First-principles data

Compound  Symmetry  System  Functional  Calculated lowest direct band-gap energy E<sub>dir</sub> [eV]
Cl<sub>2</sub>Ti  Fmm2  (010) plane strained biaxially by -0.5%  DD-RSH-CAM  1.636
Al<sub>4</sub>CO<sub>4</sub>  Cmc2<sub>1</sub>  +1.5% axial strain in the [001] direction  DFT-PBEsol  3.830
As<sub>4</sub>BaCaMg<sub>4</sub>  Cmmm  -  DFT-PBEsol  0.546
BaBiNaO<sub>6</sub>Ti  F-43m  -  DD-r2SCANH  2.705